DFT results

Ag3AuTe2 in I4132, (110) surface by r2SCAN+rVV10 => surface energy 0.5 J/m2
Y4C7 in P21/c, interstitial H by a hydrogen-like model (on r2SCAN's band mass) (remark: a hydrogen-like estimate) => donor energy level below the bottom of the conduction band 0.00 eV, min(ET − EV, EC − ET) for the deepest defect level 0.00 eV
MgLi2SiO4(0 1 0) slab in Pc, atoms: as cut, against: water by r2SCAN+rVV10 => depth of the valence band maximum below the vacuum level in semilocal DFT 5.55 eV, semilocal electron affinity χ = E_vac − EC -0.24 eV
Zn3GaO4 in I-42m by r²SCAN => E_form -1.6 eV per atom